Ca2IrRh3 [R-3m], neutral Rh vacancy, 24-atom cell, from the pure elements by revTPSS (remark: doubtful: it includes the strain energy of another functional's geometry) => defect formation enthalpy ΔH_f 1.66 eV
Ru3CoRh2Al6 [Cmmm], neutral ruthenium vacancy defect (site 2 of 2), relative to the pure elements, supercell of 36 atoms by optB88-vdW (remark: doubtful: it includes the strain energy of another functional's geometry) => defect formation enthalpy ΔH_f 1.51 eV
ordered TaWS1.5Se2.5 [Pm] by TM => density of states N(E) averaged over approximately E_F ± 0.4 eV 0.371 states/eV per atom
Cs3PoSe [P-6], neutral selenium antisite on the polonium site (site 2 of 2), relative to the pure elements, supercell of 30 atoms by DFT (r2SCAN) => defect formation enthalpy ΔH_f -0.29 eV